DFT results

cubic Y12Cu6Al [Im-3]; DFT (r2SCAN); density of states at the Fermi level: 0.49 per eV per atom
hexagonal CaPt4Ga6 [P-6m2]; DFT (r2SCAN); density of states at the Fermi level: 0.35 per eV per atom
tetragonal VSi2 [I4/mmm]; DFT (r2SCAN); density of states at the Fermi level: 0.38 per eV per atom
monoclinic FeNi2PdPt [P21/m]; DFT (r2SCAN); density of states at the Fermi level: 0.86 per eV per atom
WMo2 [C2/m]; DFT (r2SCAN); density of states at the Fermi level: 0.48 per eV per atom
Hf3SnC [Cmcm]; DFT (r2SCAN); density of states at the Fermi level: 0.41 per eV per atom
NiCuSn [P42/mmc]; DFT (r2SCAN); density of states at the Fermi level: 0.40 per eV per atom
tetragonal U2Ir2In [P4/mbm]; DFT (r2SCAN); density of states at the Fermi level: 1.00 per eV per atom
tetragonal Sr2Ni4GeP3 [P-4m2]; DFT (r2SCAN); density of states at the Fermi level: 0.57 per eV per atom
orthorhombic MoCr2Si [Ama2]; DFT (r2SCAN); density of states at the Fermi level: 0.52 per eV per atom
tetragonal Ti2PdPt [P4/mmm]; DFT (r2SCAN); density of states at the Fermi level: 0.70 per eV per atom
rhombohedral Ni2CuGe4 [R-3m]; DFT (r2SCAN); density of states at the Fermi level: 0.35 per eV per atom
tetragonal TiNb2Zn [P4mm]; DFT (r2SCAN); density of states at the Fermi level: 0.83 per eV per atom
NbRhZn [P63/mmc]; DFT (r2SCAN); density of states at the Fermi level: 0.76 per eV per atom
orthorhombic Sc4Ni13C4 [Cmmm]; DFT (r2SCAN); density of states at the Fermi level: 0.48 per eV per atom
orthorhombic La4CO3 [Cmmm]; DFT (r2SCAN); density of states at the Fermi level: 0.32 per eV per atom